Simulation summary

EAM (force field) run on MoTa2W2 [I4mm, no. 107], ε = +3% along [100], all other strain components zero (remark: without LO-TO splitting) finished: top zone-centre optical mode = 194 1/cm
DFT (PBEsol) run on MgO4Zn3 [P-43m, no. 215], under 2 GPa (remark: without LO-TO splitting) finished: top zone-centre optical mode = 542 1/cm
HSE06 hybrid DFT run on AsCdGaSe [R3m, no. 160] (remark: without LO-TO splitting) finished: top zone-centre optical mode = 247 1/cm
HSE06 hybrid DFT run on Ca4Ag [I4/m] (remark: without LO-TO splitting) finished: top zone-centre optical mode = 166 1/cm
r2SCAN meta-GGA run on CaYCuAl [F-43m], on the lattice of CaYCuGa (remark: without LO-TO splitting) finished: top zone-centre optical mode = 260 1/cm
DFT (PBEsol) run on GeTaTi [I4/mmm, no. 139] (remark: without LO-TO splitting) finished: top zone-centre optical mode = 275 1/cm
r2SCAN meta-GGA run on AgCuHgSnTe4 [I-4, no. 82], under 4 GPa (remark: without LO-TO splitting) finished: top zone-centre optical mode = 202 1/cm
DFT (PBEsol) run on BeGeHgTe4 [I-4, no. 82] (remark: without LO-TO splitting) finished: top zone-centre optical mode = 453 1/cm